PBEsol + transition-state theory with r²SCAN vibrations gives a native Re interstitial (Reᵢ) in tetragonal Re₂Al [No. 139] (remark: the same calculation in r2SCAN missed its lab check on diffusion in compounds; a lower path may exist) a log10 Dd ∥ c (defect diffusivity in cm²/s, T = 300 °C) of -7.7.
PBEsol + transition-state theory with r²SCAN vibrations predicts that the Al vacancy on Al/Ta-terminated D022 Al3Ta(112) (ideal cut) (remark: the same calculation in r2SCAN missed its lab check on pure metals' adatoms; its lowest form is Ta vacancy plus Ta on Al's site) has a log10 of the defect diffusion coefficient in cm²/s at 300 °C perpendicular to [111̄] of -17.2, a log10 of the surface diffusion coefficient for mass transport times layer thickness, δD_s in cm³/s, at 100 °C across [111̄] for the stoichiometric crystal of -48.7, a log10 of the surface diffusion coefficient for mass transport times layer thickness, δD_s in cm³/s, at 300 °C across [111̄] for the stoichiometric crystal of -34.8 and a log10 of the surface diffusion coefficient for mass transport times layer thickness, δD_s in cm³/s, at 400 °C across [111̄] for the stoichiometric crystal of -30.9.
PBEsol + transition-state theory with r²SCAN vibrations predicts that Hf–Al vacancy pair in orthorhombic HfAl [No. 63] (remark: the same calculation in r2SCAN missed its lab check on diffusion in compounds; a lower path may exist) has a log10 Dd ∥ c (defect diffusivity in cm²/s, T = 300 °C) of -8.0.
r²SCAN + transition-state theory with r²SCAN vibrations gives the Si adatom on Mo/Si-terminated A15 Mo3Si(100) (ideal cut, lowest-energy termination) (remark: this method missed its lab check on pure metals' adatoms) a defect diffusion coefficient at 300 °C along the slower of two perpendicular surface axes (log10 of the value in cm²/s) of -8.1, a log10 of the smaller surface mass-transport diffusivity δD (cm³/s) of two orthogonal in-plane directions, at 100 °C for a crystal of stoichiometric composition of -28.0, a log10 of the smaller surface mass-transport diffusivity δD (cm³/s) of two orthogonal in-plane directions, at 300 °C for a crystal of stoichiometric composition of -21.7 and a log10 of the smaller surface mass-transport diffusivity δD (cm³/s) of two orthogonal in-plane directions, at 400 °C for a crystal of stoichiometric composition of -20.0.
r²SCAN + transition-state theory with r²SCAN vibrations predicts that Mo vacancy pair in cubic Mo (molybdenum) [No. 229] (remark: this method missed its lab check on diffusion in compounds, but not in pure metals) has a log10 of the defect diffusion coefficient in cm²/s at 300 °C of -13.7.
PBEsol + transition-state theory with r²SCAN vibrations predicts that the Al adatom on Al/Zr-terminated CrB-type ZrAl(001) (ideal cut) (remark: the same calculation in r2SCAN missed its lab check on pure metals' adatoms; no saddle was resolved above the path's highest minimum; the saddle point is unconfirmed; uses lower magnetic states in which it wasn't relaxed; this ideal face wouldn't be stable in equilibrium) has a log10 of the defect diffusion coefficient in cm²/s at 300 °C perpendicular to [100] of -16.3.
PBEsol + transition-state theory with r²SCAN vibrations gives the Si adatom on Si/Ta-terminated CuAl2-type Ta2Si(110) (ideal cut, lowest-energy termination) (remark: the same calculation in r2SCAN missed its lab check on pure metals' adatoms; this ideal face wouldn't be stable in equilibrium) a log₁₀(D∥ / cm² s⁻¹) of the defect at 300 °C, parallel to [001] of -12.2.
r²SCAN + transition-state theory with r²SCAN vibrations gives the Al vacancy on Al/Ni-terminated D513 Ni2Al3(01-11) (without reconstruction, thermodynamically most stable termination) (remark: this method missed its lab check on pure metals' adatoms; its lowest form is Ni vacancy plus Ni on Al's site; a lower form of the defect may exist; this ideal face wouldn't be stable in equilibrium) a log₁₀(D∥ / cm² s⁻¹) of the defect at 300 °C, parallel to [100] of -7.4, a log10 of the surface mass-transport diffusivity δD (cm³/s) at 100 °C along [100], stoichiometric crystal of -38.5, a log10 of the surface mass-transport diffusivity δD (cm³/s) at 300 °C along [100], stoichiometric crystal of -28.1 and a log10 of the surface mass-transport diffusivity δD (cm³/s) at 400 °C along [100], stoichiometric crystal of -25.2.
PBEsol + transition-state theory with r²SCAN vibrations gives the Si adatom on the Lu-terminated (010) surface of CrB-type LuSi (without reconstruction, thermodynamically most stable termination) (remark: the same calculation in r2SCAN missed its lab check on pure metals' adatoms; this ideal face wouldn't be stable in equilibrium) a log10 of the defect diffusion coefficient in cm²/s at 300 °C perpendicular to [001] of -18.7.
RPBE + transition-state theory with r²SCAN vibrations predicts that Nb-Si divacancy in NbSi2 [P6222] (remark: the same calculation in r2SCAN missed its lab check on diffusion in compounds; a lower path may exist) has a log10 Dd ∥ c (defect diffusivity in cm²/s, T = 300 °C) of -22.0.
RPBE + transition-state theory with r²SCAN vibrations predicts that a vacant Si site on the Ru/Si-terminated (110) facet of RuSi (structure type CsCl) (surface reconstruction not considered) (remark: the same calculation in r2SCAN missed its lab check on pure metals' adatoms) has a log10 of the defect diffusion coefficient in cm²/s at 300 °C perpendicular to [001] of -16.6, a log10 of the surface diffusion coefficient for mass transport times layer thickness, δD_s in cm³/s, at 100 °C across [001] for the stoichiometric crystal of -60.9, a log10 of the surface diffusion coefficient for mass transport times layer thickness, δD_s in cm³/s, at 300 °C across [001] for the stoichiometric crystal of -42.9 and a log10 of the surface diffusion coefficient for mass transport times layer thickness, δD_s in cm³/s, at 400 °C across [001] for the stoichiometric crystal of -38.0.
PBEsol + transition-state theory with r²SCAN vibrations gives the Al adatom on Al-terminated θ-CuAl2(001) (without reconstruction, thermodynamically most stable termination) (remark: the same calculation in r2SCAN missed its lab check on pure metals' adatoms) a log10 of the defect diffusion coefficient in cm²/s at 300 °C of -6.1, a base-10 logarithm of the surface mass-transport coefficient δD in cm³ s⁻¹ at 100 °C, stoichiometric material of -22.7, a base-10 logarithm of the surface mass-transport coefficient δD in cm³ s⁻¹ at 300 °C, stoichiometric material of -17.9 and a base-10 logarithm of the surface mass-transport coefficient δD in cm³ s⁻¹ at 400 °C, stoichiometric material of -16.5.
RPBE + transition-state theory with r²SCAN vibrations gives Hf_ad on Al-terminated D0_22-Al₃Hf(101) (without reconstruction, thermodynamically most stable termination) (remark: the same calculation in r2SCAN missed its lab check on pure metals' adatoms; its lowest form is Hf on Al's site plus Al adatom) a log₁₀(D∥ / cm² s⁻¹) of the defect at 300 °C, parallel to [010] of -11.0, a log10 of the surface mass-transport diffusivity δD (cm³/s) at 100 °C along [010], stoichiometric crystal of -40.0, a log10 of the surface mass-transport diffusivity δD (cm³/s) at 300 °C along [010], stoichiometric crystal of -29.8 and a log10 of the surface mass-transport diffusivity δD (cm³/s) at 400 °C along [010], stoichiometric crystal of -27.0.
RPBE + transition-state theory with r²SCAN vibrations gives Al–vacancy pair on the Au sublattice in cubic AuAl₂ (purple gold) [No. 225] (remark: the same calculation in r2SCAN missed its lab check on diffusion in compounds) a log10 of the defect diffusion coefficient in cm²/s at 300 °C of -12.9.
PBEsol + transition-state theory with r²SCAN vibrations predicts that the Al vacancy (V_Al) in tetragonal Al₃Nb (niobium trialuminide) [No. 139] (D0₂₂ phase) (remark: the same calculation in r2SCAN missed its lab check on diffusion in compounds) has a log10 of the basal-plane defect diffusion coefficient in cm²/s at 300 °C of -9.3.
r²SCAN + transition-state theory with r²SCAN vibrations gives a native Ni interstitial (Niᵢ) in cubic NiAl (nickel monoaluminide) [No. 221] (remark: this method missed its lab check on diffusion in compounds) a log10 of the defect diffusion coefficient in cm²/s at 300 °C of -4.9.
PBEsol + transition-state theory with r²SCAN vibrations predicts that complex of one Si atom on an V site and one V vacancy in hexagonal VSi₂ (vanadium disilicide) [No. 180] (remark: the same calculation in r2SCAN missed its lab check on diffusion in compounds; a lower path may exist) has a log10 Dd ∥ c (defect diffusivity in cm²/s, T = 300 °C) of -40.5.
PBEsol + transition-state theory with r²SCAN vibrations predicts that Zr–vacancy pair on the Al sublattice in cubic Al₃Zr (zirconium trialuminide) [No. 221] (remark: the same calculation in r2SCAN missed its lab check on diffusion in compounds) has a log10 of the defect diffusion coefficient in cm²/s at 300 °C of -11.8.
r²SCAN + transition-state theory with r²SCAN vibrations predicts that the Li adatom on Li-terminated L12 Al3Li(100) (surface atoms displaced to the lowest-energy structure found in the as-cut cell) (remark: this method missed its lab check on pure metals' adatoms; this form of the face wouldn't be stable in equilibrium) has a log10 of the defect diffusion coefficient in cm²/s at 300 °C of -3.6, a base-10 logarithm of the surface mass-transport coefficient δD in cm³ s⁻¹ at 100 °C, stoichiometric material of -14.7, a base-10 logarithm of the surface mass-transport coefficient δD in cm³ s⁻¹ at 300 °C, stoichiometric material of -13.1 and a base-10 logarithm of the surface mass-transport coefficient δD in cm³ s⁻¹ at 400 °C, stoichiometric material of -12.6.
RPBE + transition-state theory with r²SCAN vibrations predicts that the Rh vacancy (V_Rh) in cubic RhAl (rhodium aluminide) [No. 221] (remark: the same calculation in r2SCAN missed its lab check on diffusion in compounds) has a log10 of the defect diffusion coefficient in cm²/s at 300 °C of -27.9.
RPBE + transition-state theory with r²SCAN vibrations predicts that Si–vacancy pair on the Rh sublattice in orthorhombic RhSi (rhodium silicide) [No. 62] (remark: the same calculation in r2SCAN missed its lab check on diffusion in compounds; a lower path may exist) has a log10 of the defect diffusion coefficient along the a axis in cm²/s at 300 °C of -23.9.
PBEsol + transition-state theory with r²SCAN vibrations predicts that Ru-Al divacancy in Ru2Al3 [I4/mmm] (remark: the same calculation in r2SCAN missed its lab check on diffusion in compounds; uses lower magnetic states in which it wasn't relaxed) has a log10 of the basal-plane defect diffusion coefficient in cm²/s at 300 °C of -16.3.
RPBE + transition-state theory with r²SCAN vibrations predicts that Si vacancy in YSi [Cmcm] (remark: the same calculation in r2SCAN missed its lab check on diffusion in compounds; a lower path may exist) has a log10 of the defect diffusion coefficient along the a axis in cm²/s at 300 °C of -34.0.
RPBE + transition-state theory with r²SCAN vibrations predicts that the Zr vacancy (V_Zr) in hexagonal Zr₄Al₃ [No. 191] (remark: the same calculation in r2SCAN missed its lab check on diffusion in compounds; a lower path may exist) has a log10 of the basal-plane defect diffusion coefficient in cm²/s at 300 °C of -25.4.